Computed values

According to r²SCAN, Mg3Ga11 in Immm has a V/N of 18.4 A^3/atom.
According to r²SCAN, CdF$_{12}$Hg$_{4}$ in I4/mmm has a V/N of 17.8 A^3/atom.
At the r2SCAN+rVV10 level, FrMnSe$_{3}$Y in Cmcm shows a V/N of 30.9 A^3/atom.
According to r²SCAN, K$_{2}$O$_{21}$V$_{8}$ in C2/m has a V/N of 12.8 A^3/atom.
According to r2SCAN+U, Cr$_{2}$CsFeO$_{8}$ in P$\bar{3}$ has a V/N of 16.7 A^3/atom.
At the r²SCAN level, Ti4Ni2Pd3 in C2/m shows a V/N of 14.4 A^3/atom.
At the r2SCAN+rVV10 level, Br$_{6}$CsHTc in P$\bar{1}$ shows a V/N of 29.1 A^3/atom.
According to r²SCAN, B$_{4}$Ru$_{4}$Tm in I4$_{1}$/acd has a V/N of 11.4 A^3/atom.
According to r²SCAN, Au$_{2}$Na$_{6}$O in Fm$\bar{3}$m has a V/N of 22.3 A^3/atom.
According to r²SCAN, Ba2Mg16Al in R3m has a V/N of 26.1 A^3/atom.
At the r²SCAN level, FeNi$_{2}$ in C2/m shows a V/N of 11.0 A^3/atom.
According to r2SCAN+rVV10, MnRb$_{2}$S$_{3}$ in Cmce has a V/N of 29.3 A^3/atom.
According to r²SCAN, Au$_{6}$Ca in C2/c has a V/N of 19.5 A^3/atom.
According to r²SCAN, ZrNi2Pd in P4/mmm has a V/N of 13.9 A^3/atom.
At the r²SCAN level, AgCuSn$_{4}$ in C2/c shows a V/N of 23.8 A^3/atom.
According to r²SCAN, HfRh$_{3}$Zr$_{2}$ in Immm has a V/N of 17.9 A^3/atom.
At the r²SCAN level, BiF$_{5}$K$_{2}$ in Pnma shows a V/N of 17.4 A^3/atom.
According to r²SCAN, BiIn$_{3}$Pd$_{12}$ in P4/mmm has a V/N of 16.3 A^3/atom.
According to r²SCAN, CaMg8 in I4/mmm has a V/N of 24.4 A^3/atom.
At the r²SCAN level, CrK$_{2}$S$_{4}$Sc in P2/m shows a V/N of 21.7 A^3/atom.
According to r²SCAN, Al$_{2}$BiSc$_{5}$ in I4/mcm has a V/N of 22.4 A^3/atom.
At the r2SCAN+rVV10 level, Cs2SrTa6Cl18 in R-3 shows a V/N of 24.9 A^3/atom.
At the r²SCAN level, Tl2CeU3O12 in R-3m shows a V/N of 20.1 A^3/atom.
According to r²SCAN, Os3Al2Si3 in P-1 has a V/N of 14.2 A^3/atom.
According to r²SCAN, AgCaPdZn in R3m has a V/N of 20.7 A^3/atom.
According to r²SCAN, AgPuMo2O8 in I-4 has a V/N of 13.4 A^3/atom.
According to r2SCAN+rVV10, S$_{3}$Tl$_{2}$ in Cmc2$_{1}$ has a V/N of 26.0 A^3/atom.
According to r²SCAN, CaY$_{7}$ in Fm$\bar{3}$m has a V/N of 34.7 A^3/atom.
According to r²SCAN, MgPd$_{2}$Y$_{6}$ in Immm has a V/N of 27.3 A^3/atom.
According to r²SCAN, NdNiGa in Pnma has a V/N of 18.9 A^3/atom.
At the r2SCAN+U level, CsPuBr2Cl6 in P-1 shows a V/N of 35.9 A^3/atom.
At the r²SCAN level, PtSnTi$_{6}$ in Pm$\bar{3}$ shows a V/N of 16.8 A^3/atom.